Calculated properties

P substituting for Cu at the metastable form of the coincidence interface of Al-terminated θ-CuAl2(001) with N-terminated WC-type TaN(0001), one solute atom per 1.08 nm², matched at 3:15 surface cells, rotated by 15°, TaN strained by 0.1% and -3.7% / DFT (r2SCAN) (remark: this method missed its lab check; an idealized interface, with no sites tried inside the TaN; the clean interface may be only metastable; a lower structure may exist; the fracture surfaces are metastable; a lower, rearranged form isn't counted; may depend strongly on the coverage; the conductor would break within itself first) / Δ(2γ_int) per solute atom in the Rice-Wang model, solute on the CuAl2 fracture surface (negative = embrittling) -0.60 eV / areal change in work of separation caused by the solute (negative if embrittling), solute on the CuAl2 fracture surface -0.09 J/m2
Co substituting for Al at the coincidence interface of NiAl(110) with Si-terminated 3C-SiC(111), one solute atom per 1.16 nm², matched at 10:14 surface cells, rotated by 10.9°, SiC strained by 1.4% and -0.6% / DFT (PBEsol) (remark: the same calculation in r2SCAN missed its lab check; an idealized interface, with no sites tried inside the SiC; includes a transfer of charge that parted faces wouldn't have) / Δ(2γ_int) per solute atom in the Rice-Wang model, solute on the SiC fracture surface (negative = embrittling) 1.60 eV
Pt-doped Rh Σ5 (310)[001] symmetric tilt grain boundary (fcc), 1 solute atom per 0.91 nm² / RPBE (remark: only its sign in r2SCAN was checked against measurements) / Rice-Wang change in cleavage work per impurity atom (negative when embrittling), impurity at its minimum-energy site on either cleaved surface -0.21 eV
Ar at the Σ11 (332)[1-10] symmetric tilt grain boundary in bcc Mo, one solute atom per 0.93 nm² / RPBE (remark: only its sign in r2SCAN was checked against measurements) / Rice-Wang change in cleavage work per impurity atom (negative when embrittling), impurity at its minimum-energy site on either cleaved surface -6.62 eV
Ta solute at a Σ7 (111) twist boundary in fcc Cu, 1 solute atom per 1.16 nm² / RPBE (remark: only its sign in r2SCAN was checked against measurements) / Rice-Wang change in cleavage work per impurity atom (negative when embrittling), impurity at its minimum-energy site on either cleaved surface 0.02 eV
Mg substituting for Si at the coincidence interface of Si-terminated CoSi2(111) with two sheets of graphene, one solute atom per 1.10 nm², matched at 3:7 surface cells, rotated by 10.9°, graphene strained by 0.1% and 0.1% / rev-vdW-DF2 (remark: the same calculation in r2SCAN missed its lab check; an idealized interface, with no sites tried inside the graphene) / Rice-Wang cohesion enhancement per segregant atom on the graphene fracture face (negative values indicate embrittlement) 2.45 eV
Si substituting for Ir at the coincidence interface of IrAl(110) with O-terminated α-quartz SiO2(0001), one solute atom per 1.27 nm², matched at 10:6 surface cells, rotated by 0°, SiO2 strained by 1.4% and -0.6% / RPBE (remark: the same calculation in r2SCAN missed its lab check; an idealized interface, with no sites tried inside the SiO2; the partner has distorted; a lower, rearranged form isn't counted; the conductor would break within itself first; the fracture surfaces are metastable; the bare oxygen-rich face may have a lower form) / Δ(2γ_int) per solute atom in the Rice-Wang model, solute on the IrAl fracture surface (negative = embrittling) 1.08 eV
gold at the coincidence interface of copper (111) with silicon-terminated 3C-SiC(111), one solute per 0.72 nm² of interface, lattice-matched at 13:9 surface cells with a 13.9° twist, mismatch strain of -1.4% and -1.4% taken up by SiC / RPBE (remark: the same calculation in r2SCAN missed its lab check; an idealized interface, with no sites tried inside the SiC; the conductor would break within itself first) / Δ(2γ_int) per solute atom in the Rice-Wang model, solute on the Cu fracture surface (negative = embrittling) -0.12 eV
Mg substituting for Ni at the Σ9 (221)[1-10] symmetric tilt grain boundary in CsCl-type NiAl, 1 solute atom per 0.74 nm² / RPBE (remark: not checked against measurements; the cut leaves faces that lie above the crystal's plain ones) / Rice-Wang change in cleavage work per impurity atom (negative when embrittling), impurity at its minimum-energy site on either cleaved surface -1.63 eV
Cu segregated to the coincidence interface between Mo(110) and Si-terminated 3C-SiC(111), one solute per 0.84 nm² of interface, lattice-matched at 6:5 surface cells with a 19.5° twist, mismatch strain of 2.3% and 0.2% taken up by SiC / RPBE (remark: the same calculation in r2SCAN missed its lab check; an idealized interface, with no sites tried inside the SiC; includes a transfer of charge that parted faces wouldn't have) / Δ(2γ_int) per solute atom in the Rice-Wang model, solute on the SiC fracture surface (negative = embrittling) -0.56 eV
W substituting for Ru at the Σ9 (221)[1-10] symmetric tilt grain boundary in CsCl-type RuAl, 1 solute atom per 0.80 nm² / RPBE (remark: not checked against measurements; the fracture surfaces are metastable) / Rice-Wang change in cleavage work per impurity atom (negative when embrittling), impurity at its minimum-energy site on either cleaved surface -0.70 eV
tin at the coincidence-lattice interface of ruthenium (0001) with the nitrogen-terminated (111) face of TiN, one solute per 1.01 nm² of interface, lattice-matched at 16:13 surface cells with a 13.9° twist, mismatch strain of 0.3% and 0.3% taken up by TiN / RPBE (remark: the same calculation in r2SCAN missed its lab check; an idealized interface, with no sites tried inside the TiN) / Δ(2γ_int) per solute atom in the Rice-Wang model, solute on the TiN fracture surface (negative = embrittling) -1.99 eV
Cl substituting for Al at the coincidence interface of NiAl(110) with two sheets of graphene, one solute atom per 1.04 nm², matched at 9:20 surface cells, rotated by 30°, graphene strained by 0.8% and -1.2% / rev-vdW-DF2 (remark: the same calculation in r2SCAN missed its lab check; an idealized interface, with no sites tried inside the graphene) / Δ(2γ_int) per solute atom in the Rice-Wang model, solute on the NiAl fracture surface (negative = embrittling) -0.50 eV
Ru at the coincidence interface of Ir(111) with TiN(001), one solute atom per 1.02 nm², matched at 16:11 surface cells, rotated by 4.3°, TiN strained by 3.6% and 0.3% / RPBE (remark: the same calculation in r2SCAN missed its lab check; an idealized interface, with no sites tried inside the TiN) / Δ(2γ_int) per solute atom in the Rice-Wang model, solute on the TiN fracture surface (negative = embrittling) 2.96 eV
Ru_Ni at the (011) twin boundary of MnP-type NiSi, 1 solute atom per 0.66 nm² / DFT (PBEsol) (remark: not checked against measurements) / Rice-Wang change in cleavage work per impurity atom (negative when embrittling), impurity at its minimum-energy site on either cleaved surface 0.14 eV
Ni substituting for Rh at the Σ3 (112)[1-10] symmetric tilt grain boundary in CsCl-type RhAl, one solute atom per 0.87 nm² / DFT (r2SCAN) (remark: not checked against measurements) / Rice-Wang change in cleavage work per impurity atom (negative when embrittling), impurity at its minimum-energy site on either cleaved surface -0.20 eV / change in work of separation per unit area (solute at its most stable site on either fracture surface) -0.04 J/m2 / free surface segregation energy E_seg (bulk RhAl substitutional reference, solute in its lowest-energy site on either fracture surface, exothermic negative) -0.60 eV